Simulation summary

compound, symmetry, case, functional, remark, result
Cs3GeF7, P4/mbm, "neutral Cs interstitial, periodic cell with 44 atoms", DFT-r2SCAN, -, calculated largest spacing between adjacent energy levels near the Fermi level 2.800 eV; calculated HOMO-LUMO gap 1.511 eV
La3Al4Ge2, C2/m, "(010)-oriented surface, 4.3-Å-thick slab", v2-sregTM, -, electronic density of states near the Fermi level (within about 0.2 eV) 0.571 states/eV per atom
chalcopyrite zinc germanium diphosphide, I-42d, "Ge-site Ag, substituted fraction x = 1/8", DFT (LDA), doubtful, total spin moment per cell 0.460 μ_B; maximum local spin moment 0.048 μ_B
Rb2NaRhCl6, P-3m1, -, SG4, -, atomic volume 29.0 Å³/atom